ScBi₅Ga₂O₂ (space group I4/mmm) / DFT-HSE06 / computed band gap: 0.00 eV
InGaAl2N4 (space group I-42m), -1.2% biaxial strain in the (001) plane / DFT-HSE06 / computed band gap: 3.17 eV
ordered HgSe₀.₆₂₅Te₀.₃₇₅ (space group P3m1) / DFT-HSE06 / computed band gap: 0.00 eV
SrPb₃S₄ (space group R3̄m) / DD-RSH-CAM / computed band gap: 1.42 eV
KLiZnSe₂ (space group I4̄m2) / DFT (LDA) / computed band gap: 1.84 eV
Mg₆HfO₈ (space group Fm3̄m) / DD-RSH-CAM / computed band gap: 8.25 eV
SiC (space group C2/m), -1.2% uniaxial strain along [100] / TPSS / computed band gap: 0.25 eV; vs lab value: unstrained SiC (6H): band gap 3.0 eV (approximate value)
Pt₂Al₃ (space group I4/mmm) / PBEsol+SOC / computed band gap: 0.00 eV
Sn₂Bi₂STe₄ (space group P3̄m1) / r2SCAN-L / computed band gap: 0.55 eV
Rb₅AuI₄ (space group I4/mmm) / HISS / computed band gap: 3.55 eV
SrCoO₆I (space group P312) / DD-RSH-CAM / computed band gap: 6.77 eV
chalcopyrite ZnSiN₂, -1% biaxial strain in the (110) plane / DFT-HSE06 / computed band gap: 4.55 eV
anti-NiAs-type NbN, +0.8% uniaxial strain along [0001] / DFT-HSE06 / computed band gap: 0.00 eV; vs lab value: unstrained NbN (δ, cubic, Fm-3m): band gap 0 eV (a metal, no gap)
NaMg₂AlS₄ (space group I4̄2m), +1.2% biaxial strain in the (100) plane / DFT-PBEsol / computed band gap: 3.18 eV
CdHgSe2 (space group Cm), -1.5% biaxial strain in the (001) plane / DFT-HSE06 / computed band gap: 0.67 eV
ordered In₀.₂Ga₀.₈Sb (space group R3m), at 1.5 GPa / DFT-HSE06 / computed band gap: 0.58 eV